Computed values

(11$\bar{2}$0) dicalcium nitride hydride surface in R$\bar{3}$m, no. 166, 14.1 Å thick film
functional: HISS
calculated smallest valence-to-conduction band gap at the same k-point: 2.236 eV

(100) InAl$_2$NP$_2$ surface in I$\bar{4}$m2, no. 119, 5.6 Å thick film
functional: DFT (r2SCAN)
calculated smallest valence-to-conduction band gap at the same k-point: 0.491 eV

Ag2ZrCl6 in R-3, (0001) surface, 5.8 Å film
functional: HSE12s
calculated smallest valence-to-conduction band gap at the same k-point: 4.144 eV

(100) InAl$_2$As$_2$Sb surface in I$\bar{4}$m2, no. 119, 10.6 Å thick film
functional: optB86b-vdW
calculated smallest valence-to-conduction band gap at the same k-point: 1.011 eV

(010) ordered GeS$_{0.5}$Se$_{0.25}$Te$_{0.25}$ surface in P2$_1$/m, no. 11, 5.9 Å thick film
functional: hybrid DFT (HSE06)
calculated smallest valence-to-conduction band gap at the same k-point: 0.964 eV

MgCd$_2$Cl$_6$ in C2/m, no. 12
functional: HSEsol
calculated smallest valence-to-conduction band gap at the same k-point: 5.155 eV

ordered In$_{0.4}$Ga$_{0.6}$As$_{0.4}$Sb$_{0.6}$ in Imm2, no. 44
functional: HISS
calculated smallest valence-to-conduction band gap at the same k-point: 0.580 eV

(11$\bar{2}$0) CdIn$_4$P$_4$Se surface in R3m, no. 160, 6.3 Å thick film
functional: hybrid DFT (HSE06)
calculated smallest valence-to-conduction band gap at the same k-point: 1.498 eV

(010) SrCuInSe$_3$ surface in P2$_1$/m, no. 11, 4.0 Å thick film
functional: hybrid DFT (HSE06)
calculated smallest valence-to-conduction band gap at the same k-point: 2.566 eV

BiIn3Se6 in P21/m, (010) surface, 6.2 Å film
functional: hybrid DFT (HSE06)
calculated smallest valence-to-conduction band gap at the same k-point: 1.348 eV

ZrTi$_2$Sn$_2$Se$_{10}$ in C2/m, no. 12, ultrathin sheet, 2-layer
functional: HISS
calculated smallest valence-to-conduction band gap at the same k-point: 1.277 eV

(010) ordered In$_{0.5}$Ga$_{0.5}$P$_{0.75}$As$_{0.25}$ surface in Cm, no. 8, 10.1 Å thick film
functional: hybrid DFT (HSE06)
calculated smallest valence-to-conduction band gap at the same k-point: 2.095 eV

(010) InGa$_2$AsSb$_2$ surface in Cm, no. 8, 4.3 Å thick film
functional: HSEsol
calculated smallest valence-to-conduction band gap at the same k-point: 1.929 eV

(110) BaScAuS$_3$ surface in Cmcm, no. 63, 3.8 Å thick film
functional: DFT (r2SCAN)
calculated smallest valence-to-conduction band gap at the same k-point: 1.841 eV

(100) CsBi$_2$F$_7$ surface in Cmmm, no. 65, 14.5 Å thick film
functional: hybrid DFT (HSE06)
calculated smallest valence-to-conduction band gap at the same k-point: 4.818 eV

Rb4KH5 in R-3m, (11-20) surface, 8.3 Å film
functional: hybrid DFT (HSE06)
calculated smallest valence-to-conduction band gap at the same k-point: 3.205 eV

YCuSe2 in P3m1, (11-20) surface, 6.1 Å film
functional: hybrid DFT (HSE06)
calculated smallest valence-to-conduction band gap at the same k-point: 2.262 eV

ordered In$_{0.2}$Ga$_{0.4}$Al$_{0.4}$P in Cm, no. 8
functional: HISS
calculated smallest valence-to-conduction band gap at the same k-point: 2.885 eV
m$_h$* (harmonic average over directions): 0.316 m_0

(11$\bar{2}$0) potassium calcium bromide surface in R$\bar{3}$, no. 148, 7.6 Å thick film
functional: hybrid DFT (HSE06)
calculated smallest valence-to-conduction band gap at the same k-point: 5.491 eV

SnPt2Se6 in P-31m, sheet, 1 layer
functional: mBEEF
calculated smallest valence-to-conduction band gap at the same k-point: 2.006 eV

(0001) hexagonal lanthanum(III) bromide surface in P6$_3$/m, no. 176, 20.0 Å thick film
functional: DFT (r2SCAN)
calculated smallest valence-to-conduction band gap at the same k-point: 3.347 eV
experiment: bulk LaBr3 (P63/m): band gap 5.3 eV

(010) ordered In$_{0.25}$Al$_{0.75}$P surface in Cm, no. 8, 3.9 Å thick film
functional: HISS
calculated smallest valence-to-conduction band gap at the same k-point: 3.403 eV

(11-20) Au1 Ba2 N1 surface in R-3m, 18.0 Å thick
functional: DFT (PBEsol)
calculated smallest valence-to-conduction band gap at the same k-point: 0.440 eV

SrAsH in P21/m, (110) surface, 15.8 Å film
functional: HISS
calculated smallest valence-to-conduction band gap at the same k-point: 1.714 eV